Crystal; System; Method; Remark; Result
polar orthorhombic (Pca21) HfO2 with Y on 6.25% of the cation sites and compensating vacancies on 1.56% of the O sites; (001) film at +2% biaxial strain, one quasi-random Hf30Y2O63 cell, single domain, axis 1 the long one and 3 along the polarization as counted from fluorite; r2SCAN+rVV10; -; "e33 (clamped-ion) 0.53 C/m2; internal-strain contribution to the piezoelectric constant e33 -2.49 C/m2; clamped-ion elastic constant C33 423 GPa"
polar orthorhombic (Pca21) Hf0.5Zr0.5O2 with Er on 6.25% of the cation sites and compensating vacancies on 1.56% of the O sites; (111) film at +2% biaxial strain, one quasi-random Hf15Zr15Er2O63 cell, single domain, axis 1 the long one and 3 along the polarization as counted from fluorite; r2SCAN+rVV10; -; "e33 (clamped-ion) 0.57 C/m2; internal-strain contribution to the piezoelectric constant e33 -1.87 C/m2; clamped-ion elastic constant C33 414 GPa"
Hf/C co-substituted wurtzite AlN (2.08% of cation sites Hf, 2.08% of anion sites C); zero stress, one Al₄₇HfCN₄₇ special quasirandom structure (SQS), single-domain; r2SCAN+rVV10; -; "e33 (clamped-ion) -0.42 C/m2; internal-strain contribution to the piezoelectric constant e33 2.15 C/m2; clamped-ion elastic constant C33 465 GPa"
wurtzite-structure AlN containing 16.7 at.% gallium and 16.7 at.% gadolinium relative to total cations; zero stress, one Al₃₂Ga₈Gd₈N₄₈ special quasirandom structure (SQS), single-domain; r2SCAN+rVV10; -; "e33 (clamped-ion) -0.60 C/m2; internal-strain contribution to the piezoelectric constant e33 2.09 C/m2; clamped-ion elastic constant C33 407 GPa"
Gd,F-codoped polar orthorhombic ZrO₂ (Pca2₁) with Gd on 3.12% of cation sites and F on 1.56% of anion sites; zero stress, single Zr₃₁GdO₆₃F SQS, single domain, axis 1 ∥ long axis, axis 3 ∥ P (fluorite reference); r2SCAN+rVV10; -; "e33 (clamped-ion) 0.64 C/m2; internal-strain contribution to the piezoelectric constant e33 -2.29 C/m2; clamped-ion elastic constant C33 417 GPa"
polar orthorhombic (Pca21) ZrO2 with Si on 6.25% of the cation sites; stress-free, one quasi-random Zr30Si2O64 cell, single domain, axis 1 the long one and 3 along the polarization as counted from fluorite; r2SCAN+rVV10; -; "e33 (clamped-ion) 0.53 C/m2; internal-strain contribution to the piezoelectric constant e33 -2.16 C/m2; clamped-ion elastic constant C33 444 GPa"
polar Pca2₁ ZrO₂ with cation-site fractions of 3.12% Ca and 6.25% Ta; zero stress, single Zr₂₉Ta₂CaO₆₄ SQS, single domain, axis 1 ∥ long axis, axis 3 ∥ P (fluorite reference); r2SCAN+rVV10; -; "e33 (clamped-ion) 0.65 C/m2; internal-strain contribution to the piezoelectric constant e33 -2.27 C/m2; clamped-ion elastic constant C33 423 GPa"
polar Pca2₁ ZrO₂ with cation-site fractions of 12.5% Ga and 12.5% Ta; zero stress, single Zr₂₄Ga₄Ta₄O₆₄ SQS, single domain, axis 1 ∥ long axis, axis 3 ∥ P (fluorite reference); r2SCAN+rVV10; "linear only in small strains; functionals disagree widely"; "e33 (clamped-ion) 0.58 C/m2; internal-strain contribution to the piezoelectric constant e33 -4.50 C/m2"